{"compound": "gaseous SnCl(OH)", "system": "name: chloro(hydroxo)tin", "method": "ωB97M-V//ωB97X-D3(BJ)", "Sn 5s share of the orbital emptied by vertical ionization [%]": 32, "Cl 3p share of the orbital emptied by vertical ionization [%]": 30, "Sn 5p share of the orbital emptied by vertical ionization [%]": 20, "O 2p share of the orbital emptied by vertical ionization [%]": 14, "root-mean-square radius of the orbital emptied by vertical ionization [Å]": 2.0}
{"compound": "gaseous SnCl2(OtBu)", "system": "name: (tert-butoxo)dichlorotin", "method": "ωB97M-V//ωB97X-D3(BJ)", "Sn 5s share of the orbital emptied by vertical ionization [%]": 28, "Cl 3p share of the orbital emptied by vertical ionization [%]": 27, "Sn 5p share of the orbital emptied by vertical ionization [%]": 22, "O 2p share of the orbital emptied by vertical ionization [%]": 15, "root-mean-square radius of the orbital emptied by vertical ionization [Å]": 2.1}
{"compound": "gaseous SnF2(OH)", "system": "name: difluoro(hydroxo)tin", "method": "ωB97M-V//ωB97X-D3(BJ)", "Sn 5s share of the orbital emptied by vertical ionization [%]": 38, "Sn 5p share of the orbital emptied by vertical ionization [%]": 21, "F 2p share of the orbital emptied by vertical ionization [%]": 19, "O 2p share of the orbital emptied by vertical ionization [%]": 17, "share of the orbital emptied by vertical ionization that lies outside the free atoms' occupied shells [%]": 5, "root-mean-square radius of the orbital emptied by vertical ionization [Å]": 1.7}
{"compound": "gaseous SnF3", "system": "name: tin trifluoride", "method": "ωB97M-V//ωB97X-D3(BJ)", "Sn 5s share of the orbital emptied by vertical ionization [%]": 42, "F 2p share of the orbital emptied by vertical ionization [%]": 33, "Sn 5p share of the orbital emptied by vertical ionization [%]": 20, "share of the orbital emptied by vertical ionization that lies outside the free atoms' occupied shells [%]": 5, "root-mean-square radius of the orbital emptied by vertical ionization [Å]": 1.7}